Calculated properties

compound  symmetry  system  functional  remark  result
IrAg2CuAl4  P3m1  -  HSE06  -  DOS within ~0.2 eV of E_F 0.180 states/eV per atom
monoclinic AlInNSb  P2₁/m, No. 11  -  AM05  -  DOS within ~0.2 eV of E_F 0.185 states/eV per atom
ScZrP2  R-3m  -  N12  -  DOS within ~0.2 eV of E_F 0.365 states/eV per atom; average v_F 6.430 10⁵ m/s
La2Au6Al  P-3m1  -  PBEsol  -  DOS within ~0.2 eV of E_F 0.445 states/eV per atom; Hill shear modulus 24.70 GPa; Hill-averaged Young's modulus 68.81 GPa; C11 132.1 GPa; C12 80.82 GPa; C13 100.2 GPa
monoclinic Ge₃Mg₂  C2/m, No. 12  -  HSE12s  -  DOS within ~0.2 eV of E_F 0.312 states/eV per atom
YbPt5  Cm  -1% biaxial strain in the (001) plane  PBEsol  doubtful: the average over energy may be far from the value at the Fermi level itself, and can even change the other way  DOS within ~0.2 eV of E_F 3.022 states/eV per atom
tetragonal Au₄CaPt₂  I4/mmm, No. 139  -  r2SCAN  -  DOS within ~0.2 eV of E_F 0.381 states/eV per atom
Mg4In3Ge  P4/mmm  -  LDA (VWN)  doubtful  DOS within ~0.2 eV of E_F 0.400 states/eV per atom
A15 GeV₃  -  +1.5% uniaxial strain parallel to [110]  r2SCAN  -  DOS within ~0.2 eV of E_F 1.373 states/eV per atom; strain energy 0.875 meV per atom; tension-positive uniaxial stress 2.184 GPa
tetragonal Pt₈Zr  I4/mmm, No. 139  -  PBEsol  -  DOS within ~0.2 eV of E_F 0.911 states/eV per atom
GaSb2Se  R3m  +5.4% shear strain between [0001] and [11-20]  r²SCAN+D3(BJ)  -  DOS within ~0.2 eV of E_F 0.360 states/eV per atom; average v_F 5.966 10⁵ m/s; strain energy 1.489 meV per atom; shearing stress (τ) 0.416 GPa
Pt2RhCo4Ni  P4/mmm  -  r2SCAN  -  DOS within ~0.2 eV of E_F 0.837 states/eV per atom; spin polarization around the Fermi energy -61.84 %; Hill shear modulus 97.99 GPa; Hill-averaged Young's modulus 254.9 GPa; C11 288.2 GPa; C12 189.5 GPa
cubic Mo  Pm-3n, No. 223  -  r2SCAN  -  DOS within ~0.2 eV of E_F 0.522 states/eV per atom
TaRhCoPt  Pmmm  +0.5% uniaxial strain along [001]  r²SCAN-L  -  DOS within ~0.2 eV of E_F 0.329 states/eV per atom; average v_F 3.938 10⁵ m/s; spin polarization around the Fermi energy -66.22 %; highest spin moment of any atom 0.917 μB
orthorhombic B₆Mn₂Sc  Immm, No. 71  -  r2SCAN  -  DOS within ~0.2 eV of E_F 0.334 states/eV per atom; spin polarization around the Fermi energy -21.13 %; highest spin moment of any atom 1.546 μB
rhombohedral O₂SeY₄  R-3m, No. 166  under biaxial strain of +1% in the (11-20) plane  v2-sregTM  -  DOS within ~0.2 eV of E_F 0.479 states/eV per atom
hexagonal CaGa₂Rh₃  P6/mmm, No. 191  -  WC  -  DOS within ~0.2 eV of E_F 0.515 states/eV per atom
tetragonal CuP₂Zr  P4/nmm, No. 129  P = 1.5 GPa  mBEEF  -  DOS within ~0.2 eV of E_F 0.305 states/eV per atom
rhombohedral LaNiO₃  R-3c, No. 167  under biaxial strain of +1.5% in the (0001) plane  vdW-DF3-opt1  -  DOS within ~0.2 eV of E_F 0.432 states/eV per atom
tetragonal LaSb  P4/mmm, No. 123  -  BLYP  -  DOS within ~0.2 eV of E_F 0.647 states/eV per atom; average v_F 3.187 10⁵ m/s
tetragonal Lu₂O₂Sc  I4/mmm, No. 139  with the lattice vectors of Lu₂BiO₂  SOGGA  -  DOS within ~0.2 eV of E_F 1.159 states/eV per atom
tetragonal AgBaCuSb₂  P4/nmm, No. 129  -  HSE12  -  DOS within ~0.2 eV of E_F 0.266 states/eV per atom
orthorhombic AgIn₄LiPb₂Sr₂  Amm2, No. 38  -  PBEsol  -  DOS within ~0.2 eV of E_F 0.212 states/eV per atom
orthorhombic BiLa₂Te₂Y  Imm2, No. 44  uniaxial strain ∥ [001]: +2.4%, transverse dimensions constant  LDA  -  DOS within ~0.2 eV of E_F 0.528 states/eV per atom